First-principles data

DFT (LDA) run on Cd₃SeTe₂ (#156), (112̄0) surface plane, film thickness 4.5 Å finished: ⟨dNN⟩ = 2.618 Å, film thickness measured between the outermost atomic centers = 2.901 Å, shortest nearest-neighbor distance = 2.531 Å
DFT-r2SCAN run on AlGaAsSb (#156), (112̄0) surface plane, film thickness 6.3 Å finished: ⟨dNN⟩ = 2.485 Å, film thickness measured between the outermost atomic centers = 4.851 Å, shortest nearest-neighbor distance = 2.407 Å
DFT-PBE run on LiAgF₂ (lithium silver fluoride) (#31), (100) surface plane, film thickness 9.4 Å finished: ⟨dNN⟩ = 1.955 Å, film thickness measured between the outermost atomic centers = 7.966 Å, shortest nearest-neighbor distance = 1.809 Å
DFT-PBE run on SnPbSTe (#160), (112̄0) surface plane, film thickness 6.6 Å finished: ⟨dNN⟩ = 2.742 Å, film thickness measured between the outermost atomic centers = 4.619 Å, shortest nearest-neighbor distance = 2.554 Å
DFT-PBEsol run on CoNiGeSi (P21/m), (010) surface, 8.1 Å film finished: ⟨dNN⟩ = 2.247 Å, film thickness measured between the outermost atomic centers = 6.574 Å, shortest nearest-neighbor distance = 2.197 Å
DFT-PBEsol run on CoAl₃ intermetallic (#221), (111) surface plane, film thickness 8.7 Å finished: ⟨dNN⟩ = 2.560 Å, film thickness measured between the outermost atomic centers = 6.746 Å, shortest nearest-neighbor distance = 2.501 Å
rev-vdW-DF2 run on zinc chloride (#166), ultrathin sheet, 1 monolayer finished: ⟨dNN⟩ = 2.473 Å, vertical height h between the lowest and highest atoms = 2.759 Å, cell parameter a = 3.554 Å
DFT-r2SCAN run on HgMg4Te5 (I-4), (100) surface, 15.3 Å film finished: ⟨dNN⟩ = 2.734 Å, film thickness measured between the outermost atomic centers = 15.49 Å, shortest nearest-neighbor distance = 2.643 Å
DFT-PBE run on MgPbO₂ (magnesium lead oxide) (#129), (100) surface plane, film thickness 4.8 Å finished: ⟨dNN⟩ = 2.052 Å, film thickness measured between the outermost atomic centers = 3.438 Å, shortest nearest-neighbor distance = 1.853 Å
r2SCAN+D3(BJ) run on 1T-vanadium ditelluride, ultrathin sheet, 4-layer slab finished: ⟨dNN⟩ = 2.712 Å, vertical height h between the lowest and highest atoms = 23.51 Å, mean interlayer distance = 6.699 Å
DFT-PBE run on fcc technetium, (001) surface plane, film thickness 15.5 Å finished: ⟨dNN⟩ = 2.678 Å, film thickness measured between the outermost atomic centers = 13.31 Å, shortest nearest-neighbor distance = 2.625 Å
DFT-PBEsol run on Cr₃B₄ (chromium boride) (#71), (100) surface plane, film thickness 7.2 Å (remark: doubtful) finished: ⟨dNN⟩ = 1.895 Å, film thickness measured between the outermost atomic centers = 5.974 Å, shortest nearest-neighbor distance = 1.708 Å
DFT (LDA) run on Ti₂CN (#166), (112̄0) surface plane, film thickness 6.0 Å finished: ⟨dNN⟩ = 1.988 Å, film thickness measured between the outermost atomic centers = 4.509 Å, shortest nearest-neighbor distance = 1.958 Å
DFT-PBEsol run on PtNi₂ intermetallic (#164), (101̄1) surface plane, film thickness 4.3 Å finished: ⟨dNN⟩ = 2.383 Å, film thickness measured between the outermost atomic centers = 2.876 Å, shortest nearest-neighbor distance = 2.345 Å
DFT-PBEsol run on Mg₂CdZnO₄ (magnesium cadmium zinc oxide) (#99), (110) surface plane, film thickness 4.4 Å finished: ⟨dNN⟩ = 2.098 Å, film thickness measured between the outermost atomic centers = 2.471 Å, shortest nearest-neighbor distance = 2.055 Å
DFT-PBEsol run on fluorite-type cobalt disilicide, (111) surface plane, film thickness 6.2 Å finished: ⟨dNN⟩ = 2.275 Å, film thickness measured between the outermost atomic centers = 4.413 Å, shortest nearest-neighbor distance = 2.269 Å
rev-vdW-DF2 run on Cr₂Cl₃Br₃ (#146), ultrathin sheet, 2-layer slab finished: ⟨dNN⟩ = 2.407 Å, vertical height h between the lowest and highest atoms = 8.703 Å, mean interlayer distance = 5.936 Å
DFT-PBE run on Pt2Si3 (P63/mmc), (0001) surface, 12.1 Å film finished: ⟨dNN⟩ = 2.448 Å, film thickness measured between the outermost atomic centers = 10.10 Å, shortest nearest-neighbor distance = 2.366 Å
DFT-PBE run on Al₂GaAsSb₂ (#156), (112̄0) surface plane, film thickness 4.3 Å finished: ⟨dNN⟩ = 2.536 Å, film thickness measured between the outermost atomic centers = 2.916 Å, shortest nearest-neighbor distance = 2.421 Å
DFT-PBEsol run on θ-CuAl₂ (#140), (101) surface plane, film thickness 5.6 Å finished: ⟨dNN⟩ = 2.471 Å, film thickness measured between the outermost atomic centers = 4.206 Å, shortest nearest-neighbor distance = 2.417 Å
DFT-PBE run on MoSi2-type Hf2Cu (I4/mmm), (001) surface, 22.3 Å film finished: ⟨dNN⟩ = 2.827 Å, film thickness measured between the outermost atomic centers = 20.04 Å, shortest nearest-neighbor distance = 2.782 Å
DFT-PBE run on VSiC₂ (#156), (112̄0) surface plane, film thickness 4.7 Å finished: ⟨dNN⟩ = 1.852 Å, film thickness measured between the outermost atomic centers = 3.324 Å, shortest nearest-neighbor distance = 1.799 Å
DFT-PBE run on L12 NbRu3 (Pm-3m), (111) surface, 4.5 Å film finished: ⟨dNN⟩ = 2.575 Å, film thickness measured between the outermost atomic centers = 2.073 Å, shortest nearest-neighbor distance = 2.575 Å
DFT-PBE run on IrCo (P63/mmc), (10-10) surface, 4.6 Å film (remark: not the ground state) finished: ⟨dNN⟩ = 2.519 Å, film thickness measured between the outermost atomic centers = 3.360 Å, shortest nearest-neighbor distance = 2.519 Å
DFT-PBE run on Cd₃STe₂ (#119), (100) surface plane, film thickness 6.8 Å finished: ⟨dNN⟩ = 2.684 Å, film thickness measured between the outermost atomic centers = 5.123 Å, shortest nearest-neighbor distance = 2.533 Å
DFT-r2SCAN run on Ca₃Au intermetallic (#62), (010) surface plane, film thickness 14.6 Å finished: ⟨dNN⟩ = 3.005 Å, film thickness measured between the outermost atomic centers = 13.35 Å, shortest nearest-neighbor distance = 2.964 Å
r2SCAN+rVV10 run on Ge₂Sc₂Se₅ (#164), ultrathin sheet, 1 monolayer finished: ⟨dNN⟩ = 2.709 Å, vertical height h between the lowest and highest atoms = 12.74 Å, cell parameter a = 3.911 Å
PBE+D3(BJ) run on HfTiS₄ (hafnium titanium sulfide) (#10), ultrathin sheet, 2-layer slab finished: ⟨dNN⟩ = 2.448 Å, vertical height h between the lowest and highest atoms = 8.596 Å, mean interlayer distance = 5.670 Å
DFT-PBE run on indium nitride, (112̄0) surface plane, film thickness 9.0 Å finished: ⟨dNN⟩ = 2.140 Å, film thickness measured between the outermost atomic centers = 7.258 Å, shortest nearest-neighbor distance = 2.084 Å
DFT (LDA) run on InAgAsI (#160), (112̄0) surface plane, film thickness 4.3 Å finished: ⟨dNN⟩ = 2.544 Å, film thickness measured between the outermost atomic centers = 2.985 Å, shortest nearest-neighbor distance = 2.462 Å
rev-vdW-DF2 run on orthorhombic PdS2 (Pbca), sheet, 2 layers finished: ⟨dNN⟩ = 2.189 Å, vertical height h between the lowest and highest atoms = 5.038 Å, mean interlayer distance = 3.718 Å
DFT-PBE run on MgCd (Pmma), (110) surface, 4.1 Å film finished: ⟨dNN⟩ = 2.997 Å, film thickness measured between the outermost atomic centers = 3.185 Å, shortest nearest-neighbor distance = 2.990 Å